Computed values

We ran optB86b-vdW on r2SCAN geometries on dissolved Si in MoP (space group P-6m2) (rich limits set by the pure elements or spontaneous vacancies, ignoring other compounds) (remark: the same calculation in r2SCAN missed its lab check; this route is in doubt) and found that its equilibrium Ea for Mo-vacancy-assisted diffusion from the ground-state site, Mo-rich is 9.65 eV and its equilibrium activation energy for diffusion by the Mo vacancy mechanism, relative to its most stable site (P-rich limit) is 5.54 eV.

We ran RPBE on r2SCAN geometries on dissolved Ca in MoC (space group P-6m2) (rich limits from the elemental reference phases or the onset of spontaneous vacancy formation, neglecting secondary compound phases) (remark: the same calculation in r2SCAN missed its lab check; this route is in doubt) and found that its equilibrium Ea for Mo-vacancy-assisted diffusion from the ground-state site, Mo-rich is 7.82 eV and its equilibrium activation energy for diffusion by the Mo vacancy mechanism, relative to its most stable site (C-rich limit) is 7.46 eV.